Calculated properties

Compound	Space group	System	Theory	Remark	Result
beta-Si3N4	P63/m	Hf on Si's site next to Mg on Si's site, charge -1, spin 1/2, about Cs symmetry	r2SCAN on HSE06 geometries	-	total hafnium spin population -0.01 electrons; total magnesium spin population 0.00 electrons; total nitrogen spin population 1.00 electrons; total silicon spin population 0.01 electrons
Ru(0001), with a quarter layer of O in hcp hollows (2×2)	-	recoil ejection of O from the surface, kick 50° from the outward normal at a random open azimuth to the O atom, which has 3 O-Ru bonds to the surface and is outermost, 1.01 nm² cell at 0 K	r2SCAN molecular dynamics	this method missed its lab check on differences between elements' cohesive energies; may be off, as the trajectory didn't conserve energy well; a weaker kick sends it skimming sideways, and might free it in the end; from the kinematics of one elastic head-on hit from behind, so not a sputtering threshold	kinematic minimum of the He ion energy for producing the threshold recoil 20.1 eV; kinematic minimum of the Ne ion energy for producing the threshold recoil 13.1 eV; kinematic minimum of the Ar ion energy for producing the threshold recoil 15.8 eV; kinematic minimum of the Kr ion energy for producing the threshold recoil 24.0 eV; kinematic minimum of the Xe ion energy for producing the threshold recoil 33.3 eV; knock-on threshold (incident electron energy) 86.7 keV
a single Re adatom on Co(0001)	-	-	RPBE	the program warned about an electronic state	relative energy of the hcp site with respect to the fcc site -0.257 eV
clean Al(111)	-	band of the torsion of CH3 bonded to N (3 modes per cell) at the reacting site after the step Hf(NMe2)4 → Hf(NMe2)3* + NMe2*, 1.1 nm² cell	r2SCAN+rVV10	such values missed their lab check in r2SCAN+rVV10; the product may have lower forms	intensity-weighted average harmonic wavenumber 338 1/cm; harmonic band position after H → D exchange 286 1/cm
GaAs	F-43m	interstitial O at the As core of the 30° Shockley partial, Burgers vector 1/6⟨112⟩, line along ⟨110⟩, glide plane (111), core structure: glide set, with its core atoms paired along the line, one defect per 16.0 Å of line	r²SCAN	-	O nearest-neighbour distance at the dislocation core (q = 0) 1.76 Å; q_Löwdin(O) at the dislocation core, defect charge q = 0 -0.72 e; separation between the most favourable binding site and the centre of the dislocation core in charge state 0 2.3 Å; percentage excess in Voronoi volume, in the pristine core, at its preferred site in charge state 0 5.3 %
clean Nb(110)	-	ordered monolayer of the thiol C6H6S (R-SH → RS* + ½ H2, R = phenyl), 3.72 molecules per nm², 2 per cell	rev-vdW-DF2	not checked against measurements; a ring has leant over, and binds through its carbons	grafting energy per molecule from the vapour onto the ungrafted surface (favourable when negative) -3.36 eV; reaction energy per unit area relative to the uncoated surface and gas-phase molecules (negative = favorable) -12.5 eV/nm²
m-hafnium(IV) oxide	-	titanium-nitrogen pair (Ti_Hf–N_i), net spin 1 μB at charge +2 and 0 μB at charge +1	HSE06	a lower electronic state was found; such energies were too low in their lab check	vertical luminescence energy for conduction-band electron capture, initial defect charge +2 1.52 eV; vertical photoionisation energy for electron release from charge state +1 5.61 eV
germanium dangling bond with two Ge neighbors and one O neighbor, near the interface between Ge(001) and GeO2	-	0.9 Å into the Ge from interface 1, total charge 0, reaction: Ge-H + NH3 → Ge-NH2 + H2	r²SCAN	one path at one site in one model; the bonds that change differ from those named; an end point may not be fully relaxed; may include a change elsewhere in the stack; the path dips below its start; not checked against measurements	ΔE_rxn -0.54 eV
amorphous In-Ga-Zn oxide (In:Ga:Zn = 2:3:1)	-	H atom (neighbours Zn at 1.69 Å (which has 3 O), Ga at 1.76 Å (4 O); nearest O at 2.56 and 2.65 Å) at an O vacancy holding one H (charge 0; as H on metal; the missing O was bonded to 1 In, 1 Ga and 1 Zn; nearest metals Ga at 1.9 Å, Zn at 2.0 Å, In at 2.1 Å, In at 3.2 Å and In at 3.2 Å)	r²SCAN	a learned potential made the glass; it may ionize in a larger cell; this form is never the stable one in HSE06	s-orbital spin population in the atom's PAW sphere 0.016 electrons
amorphous Ga-Zn mixed oxide with a molar Ga-to-Zn ratio of 2:1	-	O atom (neighbours Ga at 1.85 Å (which has 5 O), Zn at 1.89 Å (4 O), Ga at 1.97 Å (4 O); 2.52 Å from the defect) at an O vacancy holding one H (charge +1; as H on metal; the missing O was bonded to 2 Ga and 1 Zn; nearest metals Ga at 1.6 Å, Zn at 1.9 Å, Ga at 2.1 Å, Zn at 3.4 Å and Zn at 3.7 Å)	HSE06 ΔSCF on r2SCAN geometries	not checked against measurements; a learned potential made the glass; without the cell's charged background, about 0.2 eV higher per unit of positive charge	XPS chemical shift ΔE_b of the O 1s level relative to its mean in the defect-free film -0.89 eV
near-interface O interstitial in Si4O5N2/Si(001)	-	0.6 Å into the Si from interface 1, bonded to 2 Si at charge 0, Fermi level at the VBM of Si, against O2 molecules	HISS	one site in one model; not checked against measurements	E_form(q = 0) -4.93 eV
amorphous Ga-Zn mixed oxide with a molar Ga-to-Zn ratio of 1:1	-	Ga atom (bonded to 4 O; 3.67 Å from the defect) at interstitial H (charge +1; as a hydroxyl; nearest metals Zn at 2.2 Å, Ga at 2.3 Å, Zn at 2.4 Å, Zn at 2.6 Å and Ga at 2.6 Å)	r²SCAN	not checked against measurements; a learned potential made the glass; without the cell's charged background, about 0.2 eV higher per unit of positive charge; with the core hole its sign may differ	initial-state Ga 1s core-level shift (CLS) from the mean Ga binding energy in the defect-free film 0.38 eV; Ga 1s BE shift (initial state only, same atom, defective minus pristine) 0.02 eV
gas-phase ligand exchange Rh(C2H4)2(acac) + Si2H6 → RhH(C2H4)2 + CH3C(O)CHC(CH3)OSiH2SiH3	-	acac: acetylacetonate	transition-state theory with Eckart tunneling on r2SCAN-D4//ωB97X-D3(BJ)	not checked against measurements	log₁₀[k_∞(100 °C)/(cm³ molec⁻¹ s⁻¹)] -26.2; log₁₀[k_∞(200 °C)/(cm³ molec⁻¹ s⁻¹)] -23.8; log₁₀[k_∞(300 °C)/(cm³ molec⁻¹ s⁻¹)] -22.2; log₁₀[k_∞(400 °C)/(cm³ molec⁻¹ s⁻¹)] -21.1
elemental silicon-I	-	cadmium at a substitutional site (CdSi), net spin 3 μB at charge +1 and 2 μB at charge 0	r²SCAN	the spin is unsure; one charge would lose its carrier to a band; such barriers missed their lab check, and real ones can be far lower	classical barrier to hole trapping by the defect in charge state 0, from configuration-coordinate curves 0.01 eV; Marcus barrier for valence-band hole capture by the 0 charge state 0.01 eV
monoclinic (P21/c) ZrO2 with Sc on 3.12% of the cation sites and H on 1.56% of the anion sites	-	stress-free, one quasi-random Zr31ScO63H cell	PBEsol	-	mean static relative permittivity at constant strain 20.3; smallest principal value of ε_r^S (static) 16.8; intermediate principal value of the clamped static dielectric tensor 21.2; greatest principal value of the static relative permittivity tensor at zero strain change 22.9
TiAl3	I4/mmm	D022 structure, in shear on (010) along [100], other stresses relaxed	r²SCAN	-	length of the most stretched Al–Al bond at 0% shear strain 2.702 Å; length of the most stretched Al–Al bond at 1.4% shear strain 2.721 Å; length of the most stretched Al–Al bond at 3.5% shear strain 2.752 Å; length of the most stretched Al–Al bond at 7% shear strain 2.809 Å; length of the most stretched Al–Al bond at 10.5% shear strain 2.871 Å; length of the most stretched Al–Al bond at 14% shear strain 2.937 Å
elementary step N2* → 2N* on Ir(111) in the presence of 7.8 NH* per nm²	-	1.03 nm² cell	harmonic transition-state theory on optB88-vdW//rev-vdW-DF2	the same calculation in rev-vdW-DF2 missed its lab check on clean surfaces' barriers; the layer rearranges into a higher form than its reference, and a lower one may exist; the layer has a lower arrangement that the search missed	log10 of the forward rate coefficient in s⁻¹ at 200 °C -25.9; log10 of the forward rate coefficient in s⁻¹ at 300 °C -19.2; log10 of the forward rate coefficient in s⁻¹ at 400 °C -14.6
atomic H adsorbed on Al/Ir-terminated IrAl(110) precovered with 2.9 PF3 per nm²	-	1.02 nm² cell	rev-vdW-DF2	-	q_ads (Bader) -0.13 e; adsorbate-induced work function change 0.02 eV; top harmonic vibrational frequency of the adsorbed species 2027 1/cm
In-Ga-Zn oxide (amorphous, 1:4:1 metal atomic ratio)	-	O atom (bonded to 2 Ga and 1 Zn; 2.48 Å from the defect) at an O vacancy holding two H (charge 0; as two H on metals; the missing O was bonded to 2 Ga and 1 Zn; nearest metals Ga at 1.8 Å, Ga at 2.4 Å, Zn at 2.6 Å, Ga at 3.0 Å and Ga at 3.6 Å)	r²SCAN	not checked against measurements; a learned potential made the glass; includes a lasting rearrangement of the glass; with the core hole its sign may differ	initial-state O 1s core-level shift (CLS) from the mean O binding energy in the defect-free film 0.08 eV; O 1s BE shift (initial state only, same atom, defective minus pristine) -0.41 eV
α-cristobalite SiO2(101) with 4.9 single silanols per nm²	-	reaction O-Al(OMe)2* + H2O → O-Al(OH)(OMe)* + MeOH (co-reactant's ligand exchange; following O-H* + Al(OMe)3 → O-Al(OMe)2* + MeOH; the grafted Al is bonded to one O and one OH of the surface), 1.63 nm² cell	r2SCAN+rVV10	charges from the smooth valence density	Bader charge on the reacting Al atom in the transition state 2.48 e
N2O adsorbed on Mo(110) precovered with 8.9 Cl per nm²	-	1.12 nm² cell	RPBE//rev-vdW-DF2	a rough estimate, and no saddle	adlayer penetration energy, referenced to the gas-phase molecule 1.31 eV
amorphous InGaZnO4	-	Zn atom (neighbours O at 1.96, 2.00 and 2.03 Å; H at 1.57 Å; nearest metal Zn at 2.72 Å; 1.57 Å from the defect) at an O vacancy with one H 2.3 Å away (charge +1; as H on metal; the missing O was bonded to 1 In, 1 Ga and 2 Zn; the metals nearest to the vacant site are Ga at 2.0 Å, Zn at 2.2 Å, Zn at 2.4 Å, In at 3.0 Å and Ga at 3.1 Å)	r2SCAN ΔSCF	not checked against measurements; a learned potential made the glass; without the cell's charged background, about 0.2 eV higher per unit of positive charge	XPS chemical shift ΔE_b of the Zn 2p level relative to its mean in the defect-free film 0.10 eV
initially clean Rh(111) after adsorption of 16.1 O atoms per nm²	-	0.75 nm² cell	r2SCAN+rVV10	from a provisional projection; r2SCAN+rVV10's magnetism here may be an artefact	mean ICOHP per O–Rh bond for O adsorbed in an fcc hollow and coordinated to 3 Rh -3.45 eV; average O-Rh bond order (ICOBI) for added O at an fcc hollow site bonded to 3 Rh 0.47
titanium disilicide (TiSi2)	No. 70	free-standing (010) nanofilm (thickness 0.62 nm), with a the shortest axis and c the longest, 9 atomic layers, both faces Si-terminated and cut 0.72 Å above the next Ti layer, with 4.9 H atoms/nm² adsorbed in an ordered layer on the top face, 300 K, current along [100]	r²SCAN	not checked against measurements	ballistic conductance per unit width at E − E_F = -0.2 eV 2.71 G₀/nm; ballistic conductance per unit width at E − E_F = -0.1 eV 2.33 G₀/nm; ballistic conductance per unit width at E − E_F = +0.1 eV 2.66 G₀/nm; ballistic conductance per unit width at E − E_F = +0.2 eV 4.10 G₀/nm